fluorinated bixbyite In2O3(111), with 3.4 F per nm², reaction In* + 3 F* + 3 Ga(NMe2)3(g) → In vacancy + In(NMe2)3(g) + 3 GaF(NMe2)2(g) at a top In atom (originally bonded to 3 O and 3 F), 1.78 nm² cell by RPBE//r²SCAN+rVV10 (remark: r2SCAN+rVV10 missed its lab check on which materials etch) -> net reaction energy per atom removed 3.27 eV
fluorinated wurtzite ZnO(10-10) with 11.9 F/nm², reaction Zn* + 2 F* + SiI4(g) → Zn vacancy + ZnFI(g) + SiFI3(g) at a top Zn atom (originally bonded to 4 F and 1 O), in-plane supercell area: 1.34 nm2 by ωB97M-V//r²SCAN+rVV10 (remark: r2SCAN+rVV10 missed its lab check on which materials etch; the surface is metastable, as it has a lower form) -> net reaction energy per atom removed 1.14 eV
MnCl2 in its bulk form in R-3m, etch reaction MnCl2(s) + 2 CO(g) → MnCl2(CO)2(g) by r²SCAN+rVV10 (remark: another spin state is close in energy) -> net reaction energy per atom removed 1.39 eV
CuCl2 in its bulk form in C2/m, etch reaction CuCl2(s) + 2 NH3(g) → CuCl2(NH3)2(g) by RPBE//r²SCAN+rVV10 (remark: only r2SCAN+rVV10 has a lab check's verdict) -> net reaction energy per atom removed -0.96 eV
bare (0001) face of alpha-phase Al2O3, reaction Al* + 3 HCl(g) + TMEDA(g) → Al vacancy holding 3 H + AlCl3(TMEDA)(g) (TMEDA = tetramethylethylenediamine) at a top Al atom (originally bonded to 3 O), in-plane supercell area: 1.37 nm2 by r²SCAN+rVV10 (remark: not checked against measurements) -> net reaction energy per atom removed -3.29 eV
GaF3 in its bulk form in R-3c, etch reaction GaF3(s) + HNMe2(g) → GaF2(NMe2)(g) + HF(g) by r²SCAN+rVV10 -> net reaction energy per atom removed 3.16 eV
ScF3(100) (5-fold-coordinated site), reaction Sc* + 3 F* + 3 H(Me2amd)(g) → Sc vacancy + Sc(Me2amd)3(g) + 3 HF(g) (Me2amd = N,N'-dimethylacetamidinate) at a top Sc atom (originally bonded to 5 F), in-plane supercell area: 1.62 nm2 by rev-vdW-DF2//r²SCAN+rVV10 (remark: r2SCAN+rVV10 missed its lab check on which materials etch; the vacancy's form may be peculiar to r2SCAN+rVV10) -> net reaction energy per atom removed 6.22 eV
five-coordinate site of α-AlF3(01-12), reaction Al* + 3 F* + 2 pyridine(g) → Al vacancy + AlF3(py)2(g) (py = pyridine) at a top Al atom (originally bonded to 5 F), in-plane supercell area: 1.92 nm2 by RPBE//r²SCAN+rVV10 (remark: not checked against measurements) -> net reaction energy per atom removed 1.30 eV
bulk LaF3 in P-3c1, etch reaction LaF3(s) + C2H6(g) → LaF2(C2H5)(g) + HF(g) by HSE06-D3(BJ)//r²SCAN+rVV10 (remark: only r2SCAN+rVV10 has a lab check's verdict) -> net reaction energy per atom removed 7.09 eV
non-crystalline HfF4, reaction Hf* + 4 F* + 2 C2H6(g) → Hf vacancy + HfF2(C2H5)2(g) + 2 HF(g) at a top Hf atom (originally bonded to 6 F), in-plane supercell area: 1.39 nm2 by r²SCAN+rVV10 (remark: this method missed its lab check on which materials etch; one site of one small amorphous model) -> net reaction energy per atom removed 7.85 eV
bulk ZrF4 in C2/c, etch reaction ZrF4(s) + THF(g) → ZrF4(THF)(g) by r²SCAN+rVV10 -> net reaction energy per atom removed 1.55 eV
β-ZrF4 (100) facet, reaction Zr* + 4 F* + 3 Si(CH3)3(OCH3)(g) → Zr vacancy + ZrF(OCH3)3(g) + 3 SiF(CH3)3(g) at a top Zr atom (originally bonded to 6 F), in-plane supercell area: 1.54 nm2 by RPBE//r²SCAN+rVV10 (remark: r2SCAN+rVV10 missed its lab check on which materials etch) -> net reaction energy per atom removed 0.30 eV
ZnCl2 in its bulk form in Pna21, etch reaction ZnCl2(s) + 2 CH3OH(g) → Zn(OCH3)2(g) + 2 HCl(g) by ωB97M-V//r²SCAN+rVV10 (remark: only r2SCAN+rVV10 has a lab check's verdict) -> net reaction energy per atom removed 3.74 eV
bulk NiCl2 in R-3m, etch reaction NiCl2(s) + CH3OH(g) → NiCl(OCH3)(g) + HCl(g) by HSE06-D3(BJ)//r²SCAN+rVV10 (remark: only r2SCAN+rVV10 has a lab check's verdict) -> net reaction energy per atom removed 3.26 eV
(010)-oriented YF3 surface, reaction Y* + 3 F* + 3 Al(CH3)3(g) → Y vacancy + Y(CH3)3(g) + 3 AlF(CH3)2(g) at a top Y atom (originally bonded to 8 F), in-plane supercell area: 1.66 nm2 by RPBE//r²SCAN+rVV10 (remark: r2SCAN+rVV10 missed its lab check on which materials etch) -> net reaction energy per atom removed 5.39 eV
non-crystalline HfO2 with 6.7 F atoms per square nanometre, reaction Hf* + 4 F* + 4 HNMe2(g) → Hf vacancy + Hf(NMe2)4(g) + 4 HF(g) at a top Hf atom (originally bonded to 5 F and 1 O), in-plane supercell area: 1.19 nm2 by r²SCAN+rVV10 (remark: this method missed its lab check on which materials etch; one patch of a glass that a learned potential made; the surface is metastable, as it has a lower form) -> net reaction energy per atom removed 9.09 eV
fluorinated (-111) facet of m-ZrO2 carrying 18.0 F per square nanometre, reaction Zr* + 4 F* + 3 HCl(g) → Zr vacancy + ZrFCl3(g) + 3 HF(g) at a top Zr atom (originally bonded to already come out onto the surface, 6.4 Å from its site, and has 6 F), reconstructed surface, 1.33 nm² cell by HSE06-D3(BJ)//r²SCAN+rVV10 (remark: r2SCAN+rVV10 missed its lab check on which materials etch; the surface has many rebuilt forms, and lower ones may exist; the surface is metastable, as it has a lower form) -> net reaction energy per atom removed 2.89 eV
Ru(0001) with one atom added on the surface, reaction Ru* + 4 CO(g) → Ru(CO)4(g) at the added Ru atom (originally bonded to 3 Ru), in-plane supercell area: 1.57 nm2 by r²SCAN+rVV10 (remark: not checked against measurements) -> net reaction energy per atom removed -3.78 eV
(10-10)-oriented LaCl3 surface, reaction La* + 3 Cl* + 2 CH4(g) → La vacancy + LaCl(CH3)2(g) + 2 HCl(g) at a top La atom (originally bonded to 8 Cl), in-plane supercell area: 1.96 nm2 by RPBE//r²SCAN+rVV10 (remark: r2SCAN+rVV10 missed its lab check on which materials etch) -> net reaction energy per atom removed 7.55 eV
Ga2O3 in its bulk form in C2/m, etch reaction 1/2 Ga2O3(s) + 3 H(Me2amd)(g) → Ga(Me2amd)3(g) + 1.5 H2O(g) (Me2amd = N,N'-dimethylacetamidinate) by HSE06-D3(BJ)//r²SCAN+rVV10 (remark: only r2SCAN+rVV10 has a lab check's verdict) -> net reaction energy per atom removed 1.19 eV
bulk ZnF2 in P42/mnm, etch reaction ZnF2(s) + 2 HCl(g) → ZnCl2(g) + 2 HF(g) by r²SCAN+rVV10 -> net reaction energy per atom removed 1.54 eV
SnF4 in its bulk form in I4/mmm, etch reaction SnF4(s) + 4 Hacac(g) → Sn(acac)4(g) + 4 HF(g) by ωB97M-V//r²SCAN+rVV10 (remark: only r2SCAN+rVV10 has a lab check's verdict) -> net reaction energy per atom removed 2.01 eV
non-crystalline AlOF, reaction Al* + 3 F* + 3 SiI4(g) → Al vacancy + AlI3(g) + 3 SiFI3(g) at a top Al atom (originally bonded to 4 F and 2 O), reconstructed surface, 1.39 nm² cell by ωB97M-V//r²SCAN+rVV10 (remark: r2SCAN+rVV10 missed its lab check on which materials etch; one site of one small amorphous model) -> net reaction energy per atom removed 4.64 eV
(01-12)-oriented InF3 surface, reaction In* + 3 F* + SiCl4(g) → In vacancy + InF2Cl(g) + SiFCl3(g) at a top In atom (originally bonded to 6 F), in-plane supercell area: 1.17 nm2 by rev-vdW-DF2//r²SCAN+rVV10 (remark: r2SCAN+rVV10 missed its lab check on which materials etch) -> net reaction energy per atom removed 3.20 eV